Calculated properties

Formula  Symmetry  Functional  Calculated band gap [eV]
YGaCO  R-3m  HSE06 hybrid DFT  1.59